Simulation summary

Within r2SCAN, AgAlO2 (R3m) (at 3 GPa) is found to have a direction-averaged hole mass mh (harmonic mean) of 1.361 m_e.